| Crystal | Case | Functional | Remark | ∫(ρ↑ − ρ↓) dV over the atom's Voronoi cell [electrons] |
|---|---|---|---|---|
| diamond cubic Si | silicon self-interstitial neighboring substitutional indium, charge 0, spin 1/2, about Cs symmetry, nucleus: Si with 4 Si at 2.36 to 2.37 Å, 4.35 Å from the atom with the most spin, mean of 2 alike | PBEsol on HSE06 geometries | probably depends on the cell's size | 0.013 |